crystal, system, functional, result
the product complex of the gas-phase ligand exchange RuH2Cl2 + AlH3 → RuH3Cl + AlH2Cl, triplet, ωB97X-D3(BJ), r(Ru–Cl) of the scissile bond 2.74 Å; MBO of the Ru–Cl bond that breaks in the reaction 0.28; r(Al–H) of the scissile bond 1.82 Å; MBO of the Al–H bond that breaks in the reaction 0.40; r_Ru–H (bond formed during the reaction) 1.71 Å; Ru-H Mayer bond order (bond formed by the reaction) 0.52
product complex for the gas-phase abstraction reaction RuCl₂(CO)₃ + SiCl₃ → RuCl(CO)₃ + SiCl₄, doublet, ωB97X-D3(BJ), r(Ru–Cl) of the scissile bond 2.75 Å; MBO of the Ru–Cl bond that breaks in the reaction 0.26; r_Si–Cl (bond formed during the reaction) 2.03 Å; Si-Cl Mayer bond order (bond formed by the reaction) 1.15